{"formula": "tantalum nitride Ta2N", "sg": "P-3m1", "case": "randomly located nitrogen vacancy defects (V_N), 3.0 defects per 100 lattice sites, i.e. 9% of the N sublattice", "xc": "DFT-PBEsol", "typical nearest-neighbor distance d(N–N) [angstrom]": 3.05, "typical separation of N from its nearest Ta neighbour [angstrom]": 2.15, "typical nearest-neighbor distance d(Ta–Ta) [angstrom]": 2.94}